Calculated properties

* AuCs₆H₃Br₂ [C2/m, No. 12]: r2SCAN+rVV10 energy spacing of the two uppermost valence bands 0.04 eV
* NpB₄H₁₆ [P4₂/nmc, No. 137]: r2SCAN+rVV10 shortest B–H distance 1.19 Å, shortest Np–H distance 2.25 Å
* RuCo₂Y₂ [C2/c, No. 15]: r2SCAN meta-GGA G 33.3 GPa, Young's modulus 90.0 GPa, Poisson's coefficient ν 0.35, ρ 7.14 g/cc, bulk modulus (K) 98.8 GPa, universal anisotropy index A^U 0.97
* SnAu₆Mn [C2/m, No. 12]: r2SCAN meta-GGA shortest Au–Au bond length 2.84 Å, shortest Mn–Au distance 2.87 Å, shortest Au–Sn distance 2.93 Å
* K3LiPtO4 [C2/c]: r2SCAN meta-GGA mean Bader atomic volume of potassium 19.1 Å³, mean Bader atomic volume of lithium 2.8 Å³, mean Bader atomic volume of platinum 19.8 Å³, mean Bader atomic volume of oxygen 16.4 Å³
* Cu2AgZn3 [P4/mmm]: r2SCAN meta-GGA unscreened free-electron (Drude) plasma energy 9.16 eV, smallest principal Drude plasma energy ħω_p 8.72 eV, lowest plasmon energy ħω_pl 12.21 eV, Q_LSP (−ε′/ε″) at 633 nm 7.8, solar absorptance at zero transmittance 18 %, daylight transmittance of a 10 nm film 57 %
* MoWSe₃S [P3m1, No. 156]: r2SCAN+rVV10 5d-projected electron count per W site in the occupied bands 5.0, normalized first moment of the occupied W 5d projected density of states about the VBM -3.11 eV, 4d-projected electron count per Mo site in the occupied bands 5.2, normalized first moment of the occupied Mo 4d projected density of states about the VBM -3.45 eV, 4p-projected electron count per Se site in the occupied bands 4.2, normalized first moment of the occupied Se 4p projected density of states about the VBM -3.61 eV
* IrRhCuS₄ [Imma, No. 74]: r2SCAN meta-GGA bulk modulus B_0 123 GPa